DFT results

crystal & case & functional & remark & log10(k_des/s⁻¹) at 200 °C & log10(k_des/s⁻¹) at 300 °C & log10(k_des/s⁻¹) at 400 °C \\
\hline
Mo(110) with adsorbed CH3CH2CH3 & - & detailed balance with unit sticking on rev-vdW-DF2 & this method missed its lab check on binding energies & 11.4 & 12.0 & 12.4 \\
Ru(0001) with adsorbed SiHCl3 & - & detailed balance with unit sticking on r2SCAN+rVV10//rev-vdW-DF2 & the same calculation in rev-vdW-DF2 missed its lab check on binding energies; some starts fell apart, so it may be short-lived & 8.0 & 9.4 & 10.3 \\
SiH2F2 on Si-terminated h-MoSi2(10-11) & - & detailed balance with unit sticking on rev-vdW-DF2 & this method missed its lab check on binding energies & 12.9 & 13.1 & 13.3 \\
SiH3Cl(ads) on the mixed Ni–Si termination of NiSi(010) (unit cell edges b < a < c) & - & detailed balance with unit sticking on r2SCAN+rVV10//rev-vdW-DF2 & the same calculation in rev-vdW-DF2 missed its lab check on binding energies; some starts fell apart, so it may be short-lived & 4.7 & 6.8 & 8.2 \\
CH3NH2(ads) on CoSi(100) with Co/Si termination & - & detailed balance with unit sticking on optB88-vdW//rev-vdW-DF2 & the same calculation in rev-vdW-DF2 missed its lab check on binding energies & 2.4 & 4.9 & 6.6 \\
HMe-amd adsorbed on Rh(111) & HMe-amd: N,N'-dimethylacetamidine & detailed balance with unit sticking on optB88-vdW//rev-vdW-DF2 & the same calculation in rev-vdW-DF2 missed its lab check on binding energies & -1.0 & 2.6 & 5.2 \\
atomic Br adsorbed on Si-terminated C49-TiSi2(021) (axes a < c < b) & - & detailed balance with unit sticking on optB88-vdW//rev-vdW-DF2 & the same calculation in rev-vdW-DF2 missed its lab check on binding energies & -19.9 & -14.0 & -9.8 \\
O2 on Ru/Si-terminated RuSi(110) (CsCl prototype) & - & detailed balance with unit sticking on rev-vdW-DF2 & this method missed its lab check on binding energies & 0.0 & 2.9 & 4.9 \\
SiH3Cl adspecies on the Si-terminated (011) surface of IrSi (cell axes b < a < c) & - & detailed balance with unit sticking on r2SCAN+rVV10//rev-vdW-DF2 & the same calculation in rev-vdW-DF2 missed its lab check on binding energies; some starts fell apart, so it may be short-lived & 10.6 & 11.2 & 11.7 \\
single-atom F adsorbate on the mixed Al+Rh termination of RhAl(110) & - & detailed balance with unit sticking on rev-vdW-DF2 & this method missed its lab check on binding energies & -35.9 & -27.2 & -21.1 \\
Ir(211) with adsorbed C6H6 & - & detailed balance with unit sticking on RPBE//rev-vdW-DF2 & the same calculation in rev-vdW-DF2 missed its lab check on binding energies & 6.1 & 8.1 & 9.5 \\
CH3NH2(ads) on IrAl(110) with Al/Ir termination & - & detailed balance with unit sticking on r2SCAN+rVV10//rev-vdW-DF2 & the same calculation in rev-vdW-DF2 missed its lab check on binding energies & 3.9 & 6.1 & 7.6 \\
surface-bound HF on aluminum-terminated Al3Ti(110) & - & detailed balance with unit sticking on r2SCAN+rVV10//rev-vdW-DF2 & the same calculation in rev-vdW-DF2 missed its lab check on binding energies & 10.8 & 11.1 & 11.4 \\
surface-bound H2O on silicon-terminated CoSi2(111) & - & detailed balance with unit sticking on r2SCAN+rVV10//rev-vdW-DF2 & the same calculation in rev-vdW-DF2 missed its lab check on binding energies & 10.8 & 11.5 & 11.9 \\
BH2Cl adsorbed on W(110) & - & detailed balance with unit sticking on optB88-vdW//rev-vdW-DF2 & the same calculation in rev-vdW-DF2 missed its lab check on binding energies & -10.9 & -6.0 & -2.6 \\
cyclo[CH(SiH3)CHCHCHCH] adsorbed on Si-terminated PtSi(011) (axes b < a < c) & - & detailed balance with unit sticking on rev-vdW-DF2 & this method missed its lab check on binding energies & -2.3 & 1.3 & 3.8 \\